Simulation summary

[r²SCAN] monoclinic Ca8MgPt2 in C2/m: hyperbolic spectral bandwidth Δ(ħω) = 0.00 eV, mean imaginary part of the interband dielectric function from 800 to 2500 nm = 35
[r²SCAN] rhombohedral Au5In in R32: mean Au Bader volume = 18.6 Å3, mean In Bader volume = 15.2 Å3